Simulation summary

We ran r²SCAN on a (001)-oriented IrLiB surface (space group Fddd) (terminated by half a layer of Li over Ir) and found that its outer atoms move out from slab middle (Li) is -0.32 Å.